Within DFT-r2SCAN, N solute at the Σ3 (111)[1-10] STGB in fcc Cu (most stable interstitial site, one solute atom per 0.66 nm²) (remark: this method missed its lab check) is found to have a segregation energy from an interstitial site in bulk Cu (negative if bound) of -0.09 eV.